{"compound": "reaction Mo(PhMe)2* → Mo(PhMe)* + PhMe* on Mo(110) precovered with 9.1 H per nm²", "system": "surface cell area 1.75 nm²", "method": "rev-vdW-DF2", "remark": "this method missed its lab check on clean surfaces' barriers; the path may rise further; only an estimate, as no saddle converged", "reaction barrier measured from the adsorbed reactant [eV]": 0.90}